* PrMnO<sub>4</sub> in P2<sub>1</sub>/c: r2SCAN energy of formation -2.58 eV per atom